Computed values

ThSi2-type YSi2 | PBEsol+U | density of states within about 0.4 eV of the Fermi energy: 0.429 states/eV per atom
AgS2 (Fmmm), sheet, 1 layer | MVS | E_vac − E_VBM: 5.93 eV